| Formula | Method | Volume [Å³/atom] |
|---|---|---|
| B2 MgSc | MACE-MPA-0 (machine-learned potential) | 23.2 |